Calculated properties

Crystal; Symmetry; Method; V/N [A^3/atom]
Mg₈V₅O₁₆; C2/m, #12; r2SCAN; 9.9